Calculated properties

* Lu₄ZrGe₂O₁₂ (#12), temperature: 300: r²SCAN lattice thermal conductivity in its best direction at 300 K by the Boltzmann equation in r2SCAN 12.45 W/(m K), mean lattice thermal conductivity with one isotope of each element at 300 K by the Boltzmann equation in r2SCAN 11.52 W/(m K), share of the heat-carrying phonons' scattering that is by four-phonon collisions at 300 K by the Boltzmann equation in r2SCAN 2.9 %, free path beyond which half of the heat is carried at 300 K by the Boltzmann equation in r2SCAN 94.8 nm, lattice thermal conductivity along a at 300 K by the Boltzmann equation in r2SCAN 11.27 W/(m K), lattice thermal conductivity along b at 300 K by the Boltzmann equation in r2SCAN 12.45 W/(m K)
* SbAs₃O₆ (#198), temperature: 300: r²SCAN lattice thermal conductivity in its best direction at 300 K by the Boltzmann equation in r2SCAN 0.38 W/(m K), mean lattice thermal conductivity with one isotope of each element at 300 K by the Boltzmann equation in r2SCAN 0.38 W/(m K), share of the heat-carrying phonons' scattering that is by four-phonon collisions at 300 K by the Boltzmann equation in r2SCAN 21.0 %, free path beyond which half of the heat is carried at 300 K by the Boltzmann equation in r2SCAN 2.4 nm, lattice thermal conductivity along a at 300 K by the Boltzmann equation in r2SCAN 0.38 W/(m K), lattice thermal conductivity along b at 300 K by the Boltzmann equation in r2SCAN 0.38 W/(m K)
* Fe₇Ga₅Al₁₉ (#6): r²SCAN lattice thermal conductivity in its best direction at 300 K by the Boltzmann equation in r2SCAN 1.28 W/(m K)
* CuBe₂BS₄ (#31): r2SCAN+rVV10 lattice thermal conductivity in its best direction at 300 K by the Boltzmann equation in r2SCAN 21.14 W/(m K)
* Ca2Bi (I4/mmm): r2SCAN+rVV10 lattice thermal conductivity in its best direction at 300 K by the Boltzmann equation in r2SCAN 3.13 W/(m K)
* VO(PO₄) (#44), temperature: 300: r²SCAN lattice thermal conductivity in its best direction at 300 K by the Boltzmann equation in r2SCAN 6.28 W/(m K), mean lattice thermal conductivity with one isotope of each element at 300 K by the Boltzmann equation in r2SCAN 4.66 W/(m K), share of the heat-carrying phonons' scattering that is by four-phonon collisions at 300 K by the Boltzmann equation in r2SCAN 17.8 %, free path beyond which half of the heat is carried at 300 K by the Boltzmann equation in r2SCAN 10.8 nm, lattice thermal conductivity along a at 300 K by the Boltzmann equation in r2SCAN 6.12 W/(m K), lattice thermal conductivity along b at 300 K by the Boltzmann equation in r2SCAN 6.28 W/(m K)
* AgGaSnSiP₄ (#7): r²SCAN lattice thermal conductivity in its best direction at 300 K by the Boltzmann equation in r2SCAN 13.70 W/(m K), share of the lattice thermal conductivity in r2SCAN at 300 K that is left in grains of 50 nm 18 %
* As₂TeO₈ (#12), temperature: 300: r2SCAN+rVV10 lattice thermal conductivity in its best direction at 300 K by the Boltzmann equation in r2SCAN 23.34 W/(m K), mean lattice thermal conductivity with one isotope of each element at 300 K by the Boltzmann equation in r2SCAN 15.93 W/(m K), share of the heat-carrying phonons' scattering that is by four-phonon collisions at 300 K by the Boltzmann equation in r2SCAN 4.0 %, free path beyond which half of the heat is carried at 300 K by the Boltzmann equation in r2SCAN 63.0 nm, lattice thermal conductivity along a at 300 K by the Boltzmann equation in r2SCAN 23.34 W/(m K), lattice thermal conductivity along b at 300 K by the Boltzmann equation in r2SCAN 21.43 W/(m K)
* HgCd₃Se₄ (#115), temperature: 300: r2SCAN+rVV10 lattice thermal conductivity in its best direction at 300 K by the Boltzmann equation in r2SCAN 0.97 W/(m K), mean lattice thermal conductivity with one isotope of each element at 300 K by the Boltzmann equation in r2SCAN 0.86 W/(m K), share of the heat-carrying phonons' scattering that is by four-phonon collisions in r2SCAN with dispersion forces at 300 K 37 %, free path beyond which half of the heat is carried at 300 K by the Boltzmann equation in r2SCAN 6.3 nm, lattice thermal conductivity along a at 300 K by the Boltzmann equation in r2SCAN 0.97 W/(m K), lattice thermal conductivity along b at 300 K by the Boltzmann equation in r2SCAN 0.97 W/(m K)
* LiMgB₃C₃ (#182), temperature: 300: r²SCAN lattice thermal conductivity in its best direction at 300 K by the Boltzmann equation in r2SCAN 44.11 W/(m K), mean lattice thermal conductivity with one isotope of each element at 300 K by the Boltzmann equation in r2SCAN 37.20 W/(m K), share of the heat-carrying phonons' scattering that is by four-phonon collisions at 300 K by the Boltzmann equation in r2SCAN 8.7 %, free path beyond which half of the heat is carried at 300 K by the Boltzmann equation in r2SCAN 21.3 nm, lattice thermal conductivity along a at 300 K by the Boltzmann equation in r2SCAN 44.11 W/(m K), lattice thermal conductivity along b at 300 K by the Boltzmann equation in r2SCAN 44.11 W/(m K)
* Ge₅P₆ (#12), temperature: 300: r²SCAN lattice thermal conductivity in its best direction at 300 K by the Boltzmann equation in r2SCAN 46.52 W/(m K), mean lattice thermal conductivity with one isotope of each element at 300 K by the Boltzmann equation in r2SCAN 22.82 W/(m K), share of the heat-carrying phonons' scattering that is by four-phonon collisions at 300 K by the Boltzmann equation in r2SCAN 8.2 %, free path beyond which half of the heat is carried at 300 K by the Boltzmann equation in r2SCAN 112.8 nm, lattice thermal conductivity along a at 300 K by the Boltzmann equation in r2SCAN 7.04 W/(m K), lattice thermal conductivity along b at 300 K by the Boltzmann equation in r2SCAN 46.52 W/(m K)
* Pb₂DyTaO₆ (#14), temperature: 300: r²SCAN lattice thermal conductivity in its best direction at 300 K by the Boltzmann equation in r2SCAN 1.20 W/(m K), mean lattice thermal conductivity with one isotope of each element at 300 K by the Boltzmann equation in r2SCAN 1.06 W/(m K), share of the heat-carrying phonons' scattering that is by four-phonon collisions at 300 K by the Boltzmann equation in r2SCAN 21.1 %, free path beyond which half of the heat is carried at 300 K by the Boltzmann equation in r2SCAN 8.2 nm, lattice thermal conductivity along a at 300 K by the Boltzmann equation in r2SCAN 1.16 W/(m K), lattice thermal conductivity along b at 300 K by the Boltzmann equation in r2SCAN 0.91 W/(m K)
* ZnGeN₂ (#115), temperature: 300: r²SCAN lattice thermal conductivity in its best direction at 300 K by the Boltzmann equation in r2SCAN 78.18 W/(m K), mean lattice thermal conductivity with one isotope of each element at 300 K by the Boltzmann equation in r2SCAN 86.47 W/(m K), share of the heat-carrying phonons' scattering that is by four-phonon collisions at 300 K by the Boltzmann equation in r2SCAN 3.5 %, free path beyond which half of the heat is carried at 300 K by the Boltzmann equation in r2SCAN 236.2 nm, lattice thermal conductivity along a at 300 K by the Boltzmann equation in r2SCAN 78.18 W/(m K), lattice thermal conductivity along b at 300 K by the Boltzmann equation in r2SCAN 78.18 W/(m K)
* Zn₂GeP₂Se (#119), temperature: 300: r²SCAN lattice thermal conductivity in its best direction at 300 K by the Boltzmann equation in r2SCAN 24.04 W/(m K), mean lattice thermal conductivity with one isotope of each element at 300 K by the Boltzmann equation in r2SCAN 22.74 W/(m K), share of the heat-carrying phonons' scattering that is by four-phonon collisions at 300 K by the Boltzmann equation in r2SCAN 12.2 %, free path beyond which half of the heat is carried at 300 K by the Boltzmann equation in r2SCAN 197.2 nm, lattice thermal conductivity along a at 300 K by the Boltzmann equation in r2SCAN 24.04 W/(m K), lattice thermal conductivity along b at 300 K by the Boltzmann equation in r2SCAN 24.04 W/(m K)
* SnGeSeS (#26): r2SCAN+rVV10 lattice thermal conductivity in its best direction at 300 K by the Boltzmann equation in r2SCAN 3.33 W/(m K)
* In2SeS2 (I41md): r2SCAN+rVV10 lattice thermal conductivity in its best direction at 300 K by the Boltzmann equation in r2SCAN 1.45 W/(m K)
* LuCuO₂ (#194), temperature: 300: r²SCAN lattice thermal conductivity in its best direction at 300 K by the Boltzmann equation in r2SCAN 23.09 W/(m K), mean lattice thermal conductivity with one isotope of each element at 300 K by the Boltzmann equation in r2SCAN 21.26 W/(m K), share of the heat-carrying phonons' scattering that is by four-phonon collisions at 300 K by the Boltzmann equation in r2SCAN 11.6 %, free path beyond which half of the heat is carried at 300 K by the Boltzmann equation in r2SCAN 177.9 nm, lattice thermal conductivity along a at 300 K by the Boltzmann equation in r2SCAN 20.00 W/(m K), lattice thermal conductivity along b at 300 K by the Boltzmann equation in r2SCAN 20.00 W/(m K)
* Ru₂ZrSi (#225), temperature: 300: r²SCAN lattice thermal conductivity in its best direction at 300 K by the Boltzmann equation in r2SCAN 16.15 W/(m K), mean lattice thermal conductivity with one isotope of each element at 300 K by the Boltzmann equation in r2SCAN 18.36 W/(m K), share of the heat-carrying phonons' scattering that is by four-phonon collisions at 300 K by the Boltzmann equation in r2SCAN 6.6 %, free path beyond which half of the heat is carried at 300 K by the Boltzmann equation in r2SCAN 21.9 nm, lattice thermal conductivity along a at 300 K by the Boltzmann equation in r2SCAN 16.15 W/(m K), lattice thermal conductivity along b at 300 K by the Boltzmann equation in r2SCAN 16.15 W/(m K)
* TiO2 (C2/m), temperature: 300: r²SCAN lattice thermal conductivity in its best direction at 300 K by the Boltzmann equation in r2SCAN 10.19 W/(m K), mean lattice thermal conductivity with one isotope of each element at 300 K by the Boltzmann equation in r2SCAN 7.02 W/(m K), share of the heat-carrying phonons' scattering that is by four-phonon collisions at 300 K by the Boltzmann equation in r2SCAN 7.4 %, free path beyond which half of the heat is carried at 300 K by the Boltzmann equation in r2SCAN 48.2 nm, lattice thermal conductivity along a at 300 K by the Boltzmann equation in r2SCAN 2.56 W/(m K), lattice thermal conductivity along b at 300 K by the Boltzmann equation in r2SCAN 10.19 W/(m K); vs experimental value: TiO2 (tetragonal): thermal conductivity 8.4 W/(m K) (single crystal, in the basal plane, 298 K)
* 2H-WS2 (P63/mmc): r2SCAN+rVV10 lattice thermal conductivity in its best direction at 300 K by the Boltzmann equation in r2SCAN 201.54 W/(m K)
* PmCu2BS4 (Ama2): r²SCAN lattice thermal conductivity in its best direction at 300 K by the Boltzmann equation in r2SCAN 0.98 W/(m K)
* ZnPtO₂ (#115), temperature: 300: r²SCAN (remark: without scattering by electrons) lattice thermal conductivity in its best direction at 300 K by the Boltzmann equation in r2SCAN 36.65 W/(m K), mean lattice thermal conductivity with one isotope of each element at 300 K by the Boltzmann equation in r2SCAN 30.55 W/(m K), lattice thermal conductivity along a at 300 K by the Boltzmann equation in r2SCAN 36.65 W/(m K), lattice thermal conductivity along b at 300 K by the Boltzmann equation in r2SCAN 36.65 W/(m K), lattice thermal conductivity along c at 300 K by the Boltzmann equation in r2SCAN 14.27 W/(m K)
* BaCu₂SnSe₄ (#40): r2SCAN+rVV10 lattice thermal conductivity in its best direction at 300 K by the Boltzmann equation in r2SCAN 1.55 W/(m K)
* Zn2GeSiN4 (P21): r²SCAN lattice thermal conductivity in its best direction at 300 K by the Boltzmann equation in r2SCAN 53.13 W/(m K)